With PBEsol, we obtain for a neutral Li interstitial in In₂GaBP₄ (Pm, #6) (32-site supercell) (remark: doubtful) a total magnetic moment per cell of 0.500 μ_B and a highest spin moment of any atom of 0.094 μ_B.
Calculations on a neutral Ba vacancy (next to 1 I and 10 P) in Ba2P7I (P21/m) (40-atom cell, from the pure elements) with r²SCAN+D4 (remark: doubtful: it includes the strain energy of another functional's geometry) yield an E_form of 6.38 eV.
With r2SCAN, we obtain for a Hf substitutional on Pb in rocksalt lead selenide (Fm3̄m, #225) (3.7% Hf-doped) a lattice parameter along the a axis of 6.164 Å, a doped-site bond distance d_avg, averaged over the 6 nearest neighbours of 2.727 Å and a ΔV/V (per-atom volumes) of -0.673 %.
With PBEsol, we obtain for RuIr₃(101̄1) surface (P6₃/mmc, #194) (9.6 Å thick) a workfunction of 4.98 eV.
Calculations on Zr₃Ti₂N₅ (I4/mmm, #139) with HSE06 (remark: doubtful: it includes the strain energy of another functional's geometry) yield an E_f of -1.77 eV atom⁻¹.
Calculations on Ti₄RuAg(110) surface (P4/mmm, #123) (6.4 Å thick) with PET-OMAD-S (machine-learned potential) yield a surface energy of 2.01 J m-2.
Calculations on a (100) film of KAgF5 (about 13 Å thick (on the ordered crystal's own axes), with Cl for the outermost F) with r2SCAN yield a D(E) averaged from about 0.2 eV below to about 0.2 eV above E_F of 0.187 states/eV per atom.
Calculations on C substituting for N (site 1 of 5) in Ga8N5P3 (P3m1) (1 in 15) with r2SCAN yield a lattice parameter along the a axis of 3.413 Å, a unit cell dimension c of 22.84 Å, a doped-site bond distance d_avg, averaged over the 4 nearest neighbours of 2.003 Å and a ΔV/V (per-atom volumes) of 0.191 %.
With HSEsol, we obtain for Co₅CuGa₄(110) surface (P4/mmm, #123) (8.0 Å thick) (remark: doubtful: it includes the strain energy of another functional's geometry) a surface energy of 0.91 J m-2.
With r²SCAN+D3(BJ), we obtain for a sheet of Sn₂S₃Te (Pmc2₁, #26) (2-layer stack) an average nearest-neighbor distance of 2.628 Å, a vertical distance between the top and bottom atoms of 9.646 Å and an average spacing between neighboring layers of 6.340 Å.
With PBEsol, we obtain for a neutral La-on-Ag antisite defect (16-fold site) in LaAg₅ (F4̄3m, #216) (24-site supercell) a D(E) averaged from about 0.4 eV below to about 0.4 eV above E_F of 0.577 states/eV per atom.
Calculations on Zn substituting for Si in Ir3Si (I4/mcm) (1 in 8) with r2SCAN yield a lattice parameter along the a axis of 5.235 Å, a unit cell dimension c of 8.034 Å, a doped-site bond distance d_avg, averaged over the 8 nearest neighbours of 2.578 Å and a ΔV/V (per-atom volumes) of 0.354 %.
Calculations on Pt₂CuZn(100) surface (I4/mmm, #139) (7.9 Å thick) with PBEsol yield a D(E) averaged from about 0.2 eV below to about 0.2 eV above E_F of 0.458 states/eV per atom.
Calculations on a neutral Si-on-Mo antisite (site 1 of 3) in MoSiC2 (P1) (24-atom cell) with r2SCAN yield a D(E) averaged from about 0.4 eV below to about 0.4 eV above E_F of 0.297 states/eV per atom.
Calculations on Al substituting for Ga in Mg5Ga2 (C2/c) (1 in 8) with HSE06 yield a D(E) averaged from about 0.4 eV below to about 0.4 eV above E_F of 0.290 states/eV per atom.
With r2SCAN, we obtain for Y₂PdGa (P2₁/m, #11) a lattice parameter along the a axis of 5.923 Å, a cell length b of 4.507 Å and a unit cell dimension c of 7.443 Å.
Calculations on a Cu substitutional on Mg in Mg₂AuZn₃ (R3̄m, #166) (1 out of 8) with r²SCAN+SOC (remark: doubtful) yield a D(E) averaged from about 0.4 eV below to about 0.4 eV above E_F of 0.215 states/eV per atom.
With LMBJ, we obtain for a Sn substitutional on Sb in RaSb₂O₆ (P3̄1m, #162) (1 out of 12) a calculated maximum gap around the Fermi energy of 4.341 eV and a calculated occupied-unoccupied gap of 0.000 eV.
With PBEsol, we obtain for FeCoPt₆ (Fm3̄m, #225) a magnetic moment of 0.87 Bohr magnetons per atom.
Calculations on MgSc₃Ru₂(110) surface (P4/mmm, #123) (6.8 Å thick) with r2SCAN yield a surface energy of 1.72 J m-2.
Calculations on S substituting for O (site 5 of 7) in Zn3Mo2O9 (P21/m) (1 in 36) with HSE06 yield a calculated maximum gap around the Fermi energy of 4.067 eV and a calculated occupied-unoccupied gap of 4.067 eV.
Calculations on Cs₄Pb₄I₇Cl₅ (Pm, #6) with r²SCAN+D3(BJ) (remark: doubtful: it includes the strain energy of another functional's geometry) yield an enthalpy of mixing ΔH_mix from the Pnma end members CsPbI₃ and CsPbCl₃ of 32.17 meV per atom.
Calculations on a Ta substitutional on Nb in A15 niobium-germanium (Pm3̄n, #223) (1 out of 24) with PBEsol+SOC yield a D(E) averaged from about 0.4 eV below to about 0.4 eV above E_F of 1.104 states/eV per atom.
With r2SCAN, we obtain for a Si substitutional on P in a sheet of CrPO₅ (1 out of 4) a workfunction of 7.48 eV.